First-principles data

1. 2H-WSe$_{2}$, N-Cl pair (N$_{\mathrm{Se}}$–Cl$_{\mathrm{Se}}$), 2H polytype, at the measured lattice, charge 0, C3v symmetry, local vibrational mode: the 2nd highest of 3: r2SCAN harmonic wavenumber 576 cm⁻¹, harmonic vibrational frequency with the defect's ¹⁴N replaced by ¹⁵N 558 cm⁻¹, ν̃_harm (³⁵Cl → ³⁷Cl at the defect's Cl) 575 cm⁻¹
2. a-SiO$_{2}$ with one OH per six Si and one extra Y atom, +1 charge state, Fermi level at the middle of the gap, averaged over supercells using the most stable site in each: HSE06 on r2SCAN geometries (remark: not checked against measurements; the glass is a bond-switching model) dissolution energy with respect to a free Y atom -7.60 eV
3. HfZrO$_{4}$ (Pc), Sc substituting for Hf (Sc$_{\mathrm{Hf}}$), polar orthorhombic phase, Hf and Zr in alternate (001) planes, charge +1, spin 1, about C1 symmetry, nucleus: O with 1 Sc at 2.15 Å, 1 Hf at 2.25 Å and 1 Zr at 2.27 Å, with the most spin, mean of 2 alike: r2SCAN on HSE06 geometries (remark: a lower, rearranged state exists; in a test radical the isotropic part was over 25% off the all-electron value) ¹⁷O Fermi contact term -43.4 MHz, anisotropic ¹⁷O hyperfine coupling constant b (A∥ = a + 2b) -53.8 MHz
4. clean (0001) surface of ruthenium, band of the symmetric C-H stretch of CH3 bonded to three Ru (one mode per cell) at the reacting site before the step Me* → CH2* + H* (earlier: Me is adsorbed alone), cell covering 1.0 square nanometres: PBEsol (remark: such values missed their lab check in r2SCAN+rVV10) harmonic wavenumber 2652 cm⁻¹
5. a-In–Ga–Zn–O with cation ratio In:Ga:Zn = 2:1:1, O atom (neighbours Zn at 1.85 Å (which has 4 O), Zn at 1.97 Å (4 O), In at 2.19 Å (5 O), Zn at 2.28 Å (5 O); 2.81 Å from the defect) at an O vacancy with one H 2.2 Å away (charge -1; as H on metal; the missing O was bonded to 1 In and 2 Ga; the metals nearest to the vacant site are Ga at 1.0 Å, Ga at 1.8 Å, In at 2.7 Å, In at 3.0 Å and Zn at 3.4 Å): HSE06 on r2SCAN geometries (remark: such values missed their lab check; a learned potential made the glass; metals trap two of the electrons, and in HSE06 such forms are almost never as stable as charge +1) ¹⁷O quadrupole coupling constant (C_Q) -2.59 MHz, quadrupolar asymmetry parameter η$_{Q}$ 0.40
6. AlN:Ge (P6₃mc) with [Ge] = 6.7×10²⁰ cm⁻³ (1.39% of Al sites), periodic dopants in the neutral charge state, lattice vectors of the r2SCAN-relaxed undoped host, spin-orbit effects omitted: TASK on r2SCAN geometries (remark: not checked against measurements; the conduction band edge is ill-defined) dopant-induced shift of the lowest split conduction-band-edge level in the minority spin channel -0.736 eV, spectral weight, lowest split CBM level (minority spin) 26 %, energy shift on doping of the second-lowest component of the split conduction band minimum in the minority-spin channel 0.160 eV, host CBM character of the second-lowest CBM-derived minority-spin level 70 %
7. amorphous SiO$_{2}$ surface carrying 4.1 × 10¹⁴ OH/cm², band of the O-C stretch of CH3 bonded to O (one mode per cell) at the reacting site after the step O-H* + SiMe3(OMe) → O-SiMe2(OMe)* + CH4, cell covering 1.5 square nanometres: r2SCAN+rVV10 (remark: such values missed their lab check in r2SCAN+rVV10; one small patch, and a learned potential made the glass; the product may have lower forms) harmonic wavenumber 1054 cm⁻¹
8. Ni diffusion along the Σ5 (310)[001] symmetric tilt grain boundary in fcc Rh: RPBE (remark: the same calculation in r2SCAN missed its lab check) relative stability of substitutional Ni (energy above the lowest-energy Ni state there) 0.00 eV, energy of interstitial or interstitialcy Ni above the most favourable Ni configuration there 0.39 eV
9. a-In–Ga–Zn–O with cation ratio In:Ga:Zn = 5:1:6, Zn atom (bonded to 5 O; 3.98 Å from the defect) at an O vacancy holding two H (charge 0; as two H on metals; the missing O was bonded to 4 Zn; nearest metals Zn at 1.9 Å, Zn at 1.9 Å, Zn at 1.9 Å, Zn at 2.2 Å and Ga at 3.5 Å): r2SCAN (remark: not checked against measurements; a learned potential made the glass; with the core hole its sign may differ) initial-state ΔBE(Zn 1s) vs. the Zn mean in the defect-free film -0.44 eV, initial-state Zn 1s core-level binding energy shift relative to the same atom in the defect-free structure -0.17 eV
10. (111) face of bare iridium, ordered monolayer of the amine C6H7N (R-NH2 → RNH2*, R = phenyl), surface density 3.93 molecules per nm², 2 in each cell: optB88-vdW on rev-vdW-DF2 geometries (remark: not checked against measurements; noisy by about 0.05 eV) bare-surface work function Φ$_{0}$ 5.77 eV
11. GaF$_{3}$(01$\bar{1}$2) surface at a six-coordinate site, reaction Ga* + 3 F* + TMEDA(g) → Ga vacancy + GaF3(TMEDA)(g) (TMEDA = tetramethylethylenediamine) at a top Ga atom (originally bonded to 6 F), simulation cell with a 2.01 nm² cross-section parallel to the surface: ωB97M-V//r2SCAN+rVV10 (remark: not checked against measurements) overall reaction energy per atom removed 2.12 eV
12. the transition state of the gas-phase protolysis Co(CH2CHCH2)(CO)3 + (CH3)2NNH2 → Co(CH3N(CH3)NH)(CO)3 + CH3CHCH2, singlet path: ωB97X-D3(BJ) breaking Co–C bond length 2.22 Å, order of the breaking cobalt-carbon bond from Mayer analysis 0.73, breaking H–N bond length 1.33 Å, order of the breaking hydrogen-nitrogen bond from Mayer analysis 0.36, distance between the Co and N atoms of the bond being made 1.93 Å, forming-bond Co-N Mayer BO 0.68
13. the second transition state in the aqueous oxidation of the Ge-Si bond of Ge(SiH3)(OH)F-SiH3 (a cluster model of SiGe) by H2O2, 3 further explicit waters, etchant at 1 mol/L, multistep oxidation; at this point: Ge-Si breaks and 2 H transfers: B3LYP-D4/C-PCM Ge–Si distance to the leaving group 2.710 Å, absolute value of the imaginary frequency 604 cm⁻¹
14. the aqueous reaction HF + Zn(OH)(SH)(H2O)2 → H2S + ZnF(OH)(H2O)2, undissociated molecules at 1 mol/L in pure water, no explicit solvent: r2SCAN-D4/SMD//B3LYP-D4 (remark: checked against only a few measurements; the continuum hydrates HF too weakly) G(products) − G(reactants) at 25 °C -3.8 kJ mol⁻¹
15. amorphous HfO$_{2}$ surface with F at an areal density of 6.7 atoms/nm², surface F atom (bonded to Hf, and to Zr of the adsorbate; 0.8 Å below the adsorbate-free surface's top heavy atom; one of 2 alike) beside intact adsorbed ZrCl4, adsorbed at an areal density of 0.84/nm²: r2SCAN+rVV10 (remark: one small patch, and a learned potential made the glass; the surface is metastable, as it has a lower form; a bond of the surface opens) d(F–Hf) 2.12 Å, fluorine–zirconium bond distance to the adsorbate 2.07 Å
16. Ru$_{72}$W$_{18}$C$_{10}$ in the amorphous state, structure obtained by quenching the liquid: PBEsol (remark: one sample is partly crystalline; a learned potential made the glass) density (ρ) 13.4 g/cc
17. hydroxylated In$_{2}$O$_{3}$ (bixbyite) (111), 3.4 bridging OH/nm^2, reaction O-H* + SiH2(NEt2)2 → O-SiH2(NEt2)* + HNEt2 (first ligand exchange), cell cross-section 1.78 nm² parallel to the surface: r2SCAN+rVV10 (remark: not checked against measurements) energy of reaction between isolated reactants and isolated products -1.20 eV, overall reaction energy at the best site found, separated reactants to separated products -1.42 eV, ΔE$_{rxn}$ from the separated reactants to the adsorbed products, prior to desorption -1.46 eV, energy of desorption of the gaseous product 0.26 eV
18. Sc–N bond cleavage in ScF$_{2}$(H$_{2}$O)-NHSc(OH)$_{2}$(H$_{2}$O) (a cluster model of ScN) by HCl in aqueous solution, route starting with metal binding of the new group, in 1 M pre-associated etchant with 3 extra explicit solvent waters: PBE0-D3(BJ)/SMD//B3LYP-D4 (remark: this method missed its lab check; the metal has fewer neighbors than in many solids, so may react far more easily than its film; the metal may hold too few waters; ωB97M-V's barriers on metals are below measured ones; forms with a further bridge, which can be much lower, were left out) ΔG‡ at 25 °C (maximum rise in G from the reactants or any prior minimum) 50.1 kJ mol⁻¹, log₁₀(k$_{TST}$/s⁻¹) per bond (25 °C, [preassociated etchant] = 1 M) 4.0
19. amorphous In-Ga oxide (In:Ga = 1:1), In atom (bonded to 6 O; 3.10 Å from the defect) at an O vacancy holding two H (charge 0; as two H on metals; the missing O was bonded to 2 In and 1 Ga; nearest metals Ga at 1.7 Å, In at 2.2 Å, In at 2.2 Å, In at 3.6 Å and Ga at 3.7 Å): r2SCAN (remark: not checked against measurements; a learned potential made the glass; with the core hole its sign may differ) initial-state ΔBE(In 1s) vs. the In mean in the defect-free film 0.19 eV, initial-state In 1s core-level binding energy shift relative to the same atom in the defect-free structure -0.03 eV
20. Mo((CH$_{3}$)$_{3}$CN)2(N(CH$_{3}$)$_{2}$)2* → Mo((CH$_{3}$)$_{3}$CN)(N(CH$_{3}$)$_{2}$)2* + (CH$_{3}$)$_{3}$CN* step on Mo(110) with a preadsorbed CO layer of 9.1 nm⁻², 1.75 nm² of surface per periodic cell: RPBE//rev-vdW-DF2 (remark: the barrier may be far too high, as the path may not begin at the reactant's lowest pose; the layer rearranges into a higher form than its reference, and a lower one may exist; only an estimate, as no saddle converged) transition-state energy referenced to the vapour-phase reactant 8.15 eV
21. R3m-phase InGaZnO$_{4}$ doped on the In site at Re/(Re + In) = 11.1 at.% (1.4×10²¹ Re atoms/cm³), crystal with separate Ga and Zn layers, neutral dopants in a periodic supercell, undoped r2SCAN lattice parameters, without SOC: HSE06 on r2SCAN geometries (remark: not checked against measurements; one dopant per cell can't show mixed charge states) number of conduction electrons per impurity atom 1
22. ZrSiO$_{4}$ (I4$_{1}$/amd), Be substituting for Zr (Be$_{\mathrm{Zr}}$): DD-RSH-CAM nearest-neighbour distance d$_{NN}$ of Be (neighbour: O), charge +3 1.55 Å, off-center displacement of Be (charge state +3) 1.24 Å, nearest-neighbour distance d$_{NN}$ of Be (neighbour: O), charge +2 1.55 Å, off-center displacement of Be (charge state +2) 1.20 Å, nearest-neighbour distance d$_{NN}$ of Be (neighbour: O), charge 0 1.55 Å, off-center displacement of Be (charge state 0) 1.27 Å
23. CH$_{3}$C(C)NC adsorbed on the mixed aluminum/cobalt-terminated (110) face of CoAl already covered with 3.3 AlCl species per square nanometer, 0.91 nm² of surface per periodic cell: rev-vdW-DF2 minimum bond length from adsorbed-species carbon to surface cobalt 1.86 Å, minimum bond length from adsorbed-species carbon to surface aluminum 2.25 Å, longest C-N bond length in the adsorbate 1.38 Å, longest C-C bond length in the adsorbate 1.49 Å, intra-adsorbate C–H bond length 1.10 Å
24. clean (100) surface of copper, C atom (bonded to H and 2 C, and to Cu of the surface) of intact adsorbed hexafluoroacetylacetone (enol), adsorbed at an areal density of 0.99/nm²: RPBE ΔSCF on r2SCAN+rVV10 geometries (remark: not checked against measurements) core-level C 1s binding-energy shift (relative to C bonded to H and 2 C in gaseous Hhfac, after adding the adsorbate-free surface's work function) -2.88 eV
25. the gas-phase dissociative electron attachment e⁻ + TaO(OH)(OtBu)2 → TaO(OtBu)2 + OH⁻: B2GP-PLYP-D3(BJ)//ωB97X-D3(BJ) (remark: not checked against measurements) thermodynamic threshold energy at 0 K 3.80 eV
26. Mo/o-Hf$_{0.5}$Zr$_{0.5}$O$_{2}$/Mo stack in short circuit ((001)-oriented Pca2_1 film, (110)-oriented metal), t = 8 cation layers, ordered alloy, ε$_{xx}$ = ε$_{yy}$ = +1%, bcc Mo strained to film, monodomain, abrupt interfaces, P = 0 for cubic fluorite: r2SCAN+rVV10 (remark: not checked against measurements) electric field in the film perpendicular to the interfaces (positive in the polarisation direction) -1.2 MV/cm
27. RuO$_{2}$ (P4$_{2}$/mnm), bound He–vacancy pair, with the vacancy on the O site,, He coordinated by 3 Ru and 1 O: RPBE on rescaled r2SCAN geometries (remark: not checked against measurements; run without spin, though r2SCAN would give the crystal moments; it has a very soft mode at the vacancy, so its vibrations are rough) trapping energy of interstitial helium at the vacancy (positive if trapping is favourable, including r2SCAN zero-point energy) 1.37 eV
28. zinc-blende GaAs, vacancy-Zn pair (Vac$_{\mathrm{Ga}}$–Zn$_{\mathrm{Ga}}$), spin magnetic moments of 0 and 1 μB in charge states -2 and -3, respectively: DD-r2SCAN (remark: the same atoms are lower as another defect; the spin is unsure; a lower electronic state was found; the pair isn't bound at some charges; such values missed their lab check) vertical electron photoionization energy of the defect in charge state -3 0.85 eV, vertical emission energy for radiative hole capture at charge state -3 0.50 eV
29. hexagonal GeO$_{2}$, Si-Al pair (Si$_{\mathrm{Ge}}$–Al$_{\mathrm{Ge}}$), charge -1, C1 symmetry, local vibrational mode: the highest of 11, mainly a stretch of O-Si: PBEsol at r2SCAN's lattice (remark: its lab check passed, but had no case like this) harmonic wavenumber 1065 cm⁻¹
30. cubic Y$_{2}$O$_{3}$, O-Ge pair (O$_{\mathrm{i}}$–Ge$_{\mathrm{Y}}$), most stable geometry for each charge state: DD-r2SCAN (remark: not checked against measurements) ε(2+/+) − E$_{v}$ 1.42 eV, pressure coefficient of the (+2/+1) charge transition level with respect to the valence band edge -16 meV/GPa, pressure coefficient of the energy separation from the (+2/+1) level up to the CBM 45 meV/GPa
31. H at an interstitial site of a-InGaSnZnO (In:Ga:Sn:Zn = 2:1:1:2), N = 145 atoms, sample 2: HSE06 (relaxed in HSE06) + transition-state theory with r2SCAN prefactors (remark: a learned potential made the glass; the activation energy is too high, to judge by measurements on In-Ga-Zn oxides) diffusion activation energy of the defect (charge state +1, 100–400 °C) 1.27 eV, lg(D$_{0}$ / cm² s⁻¹), charge state +1, Arrhenius fit over 100–400 °C -1.2
32. HfO$_{2}$ (polar orthorhombic Pca2₁) doped with Gd on 6.25% of the cation sublattice and charge-balanced by vacancies on 1.56% of O sites, uniform switching through the tetragonal structure, (001) film, ε$_{biax}$ = -2%, one quasirandom Hf$_{30}$Gd$_{2}$O$_{63}$ cell: r2SCAN (remark: the same calculation in r2SCAN+rVV10 missed its lab check; real films switch at far lower fields) intrinsic E$_{c}$ from the steepest slope of the path (forward) 16.3 MV/cm, E$_{c}$ (intrinsic, max. path slope, backward) 10.1 MV/cm